Simulation summary

| Crystal | System | Method | Remark | Result |
|---|---|---|---|---|
| amorphous InGaZnO4 of low density (5.53 g/cm³) | In atom (bonded to 4 O and 1 H; to 4 O without the defect; 1.89 Å from the defect) at an O vacancy holding two H (charge 0; as two H on metals; the missing O was bonded to 1 In, 1 Ga and 1 Zn; nearest metals Zn at 2.6 Å, In at 2.6 Å, Ga at 2.7 Å, Zn at 2.9 Å and Zn at 3.2 Å) | r²SCAN | such values missed their lab check, which had only other elements; a learned potential made the glass | C_Q (e²qQ/h) of ¹¹⁵In -229 MHz; EFG tensor asymmetry 0.72 |
| amorphous mixed oxide of indium, gallium and zinc in the atomic proportions 10:1:1 | In atom (bonded to 5 O; 2.81 Å from the defect) at interstitial H (charge -1; as a hydroxyl; nearest metals In at 2.6 Å, In at 2.6 Å, In at 2.8 Å, In at 2.9 Å and In at 3.0 Å) | HSE06 on r²SCAN geometries | such values missed their lab check, which had only other elements; a learned potential made the glass; it may ionize in a larger cell; metals trap two of the electrons, and in HSE06 such forms are almost never as stable as charge +1; includes a lasting rearrangement of the glass | C_Q (e²qQ/h) of ¹¹⁵In 167 MHz |